First-principles data

At the OFR2 level, Al1 Fe2 Si1 (space group P4/mmm, #123) shows a density of states within about 0.4 eV of the Fermi level of 0.841 states/eV per atom.

At the hybrid DFT (HSE06) level, Cu1 Ir2 Mo1 (space group P4/mmm, #123) shows a density of states within about 0.2 eV of the Fermi level of 0.611 states/eV per atom, a mean Fermi velocity of 6.623 10⁵ m/s, a shear modulus (Hill average) of 134.5 GPa, a Young's modulus (Hill average) of 346.5 GPa, an elastic constant C11 of 520.5 GPa and an elastic constant C12 of 132.7 GPa.

At the r²SCAN+D4 level, Na2CuGaF6 (space group C2/m) (remark: without LO-TO splitting) shows a highest zone-center phonon of 569 cm⁻¹.

At the rev-vdW-DF2 level, As1 K1 Li1 Rb1 (space group P2$_1$/m, #11) shows an electron effective mass of 0.14 electron masses.

At the DFT (PBEsol) level, Br4 Li1 Na1 Rb2 (space group P4mm, #99) shows a static dielectric constant of 9.1.

According to DFT (r2SCAN), Cu2 Hf1 Rh4 Zr5 (space group I4mm, #107) has a volume of 17.4 Å³ per atom.

At the MACE-MPA-0 (machine-learned potential) level, Ta8Si3C (space group P422) shows a formation energy of -0.36 eV per atom.

According to SOGGA, TiFeIrIn (space group F-43m) has a lowest optical phonon at the zone centre (negative if imaginary) of 197.1 cm⁻¹.

At the DFT (r2SCAN) level, Al1 Ba1 Ga1 O4 (space group P1, #1) (remark: doubtful) shows a hole mass (harmonic mean over directions) of 4.476 m_e.

At the HSEsol+SOC level, Pt (space group Fm$\bar{3}$m, #225) shows a calculated band gap of 0.00 eV. When it is measured, the band gap is 0 eV (a metal, no gap).

According to HISS, Al3 Pd1 (space group P2$_1$/m, #11) has a calculated band gap of 0.00 eV.

According to DD-PBE0, Ga1 O4 Sc1 Zn1 (space group Imma, #74) has a calculated smallest direct gap of 5.248 eV.